DFT results

According to PBEsol, Pt2MnTi (P4/mmm, tetragonal) has a bulk modulus B of 205 GPa.